Simulation summary

At the DFT-PBEsol level, the manganese tungsten carbide MnWC2 (P63/mmc) shows a lowest Γ-point phonon frequency excluding acoustic modes (imaginary reported as negative) of 121.3 cm⁻¹.
According to HSEsol, intermetallic MoRu2Zn (Fm-3m) has a lowest Γ-point phonon frequency excluding acoustic modes (imaginary reported as negative) of 152.0 cm⁻¹.
At the PET-OMat-S (machine-learned potential) level, the lead chromium sulfide PbCrS2 (P4/nmm) shows a lowest Γ-point phonon frequency excluding acoustic modes (imaginary reported as negative) of -82.88 cm⁻¹.
According to PET-OMat-S (machine-learned potential), TiRu6Al (Pmm2) has a lowest Γ-point phonon frequency excluding acoustic modes (imaginary reported as negative) of 89.56 cm⁻¹.
At the DFT-r2SCAN level, intermetallic Ta4IrZn3 (Pmmm) shows a lowest Γ-point phonon frequency excluding acoustic modes (imaginary reported as negative) of 91.82 cm⁻¹.
According to Stillinger-Weber (force field), Hg6S2SeTe3 (P3m1) has a lowest Γ-point phonon frequency excluding acoustic modes (imaginary reported as negative) of 20.17 cm⁻¹.
At the DFT-PBEsol level, intermetallic Ru4Fe2NiAl7 (C2/m) shows a lowest Γ-point phonon frequency excluding acoustic modes (imaginary reported as negative) of 123.3 cm⁻¹.
At the DFT-PBEsol level, Ti4InN2S (P-6m2) shows a lowest Γ-point phonon frequency excluding acoustic modes (imaginary reported as negative) of 81.13 cm⁻¹.
According to PET-OMat-S (machine-learned potential), the hafnium palladium cobalt silicide HfPd2CoSi4 (Pm) (remark: doubtful: it relaxed to a cell whose proportions differ from the given one's by over 8%) has a lowest Γ-point phonon frequency excluding acoustic modes (imaginary reported as negative) of 80.44 cm⁻¹.
At the DFT-PBEsol level, Ba4SbTe2I (I4/mmm) shows a lowest Γ-point phonon frequency excluding acoustic modes (imaginary reported as negative) of 38.37 cm⁻¹.
At the SevenNet-0 (machine-learned potential) level, intermetallic FePtGa2 (P4/mmm) shows a lowest Γ-point phonon frequency excluding acoustic modes (imaginary reported as negative) of 48.50 cm⁻¹.
At the MACE-MPA-0 (machine-learned potential) level, intermetallic V2CrRh9 (P4/mmm) shows a lowest Γ-point phonon frequency excluding acoustic modes (imaginary reported as negative) of 103.4 cm⁻¹.
According to MACE-MPA-0 (machine-learned potential), PtGeO (Pca21) has a lowest Γ-point phonon frequency excluding acoustic modes (imaginary reported as negative) of 71.58 cm⁻¹.
At the GFN1-xTB (tight binding) level, the niobium tungsten selenide NbWSe4 (Cm) shows a lowest Γ-point phonon frequency excluding acoustic modes (imaginary reported as negative) of 82.57 cm⁻¹.
At the BEEF-vdW level, the calcium tin telluride CaSn2Te3 (P-3m1) shows a lowest Γ-point phonon frequency excluding acoustic modes (imaginary reported as negative) of 29.81 cm⁻¹.
According to PET-MAD-S 1.6 (machine-learned potential), CsIBr6 (R-3) has a lowest Γ-point phonon frequency excluding acoustic modes (imaginary reported as negative) of 32.29 cm⁻¹.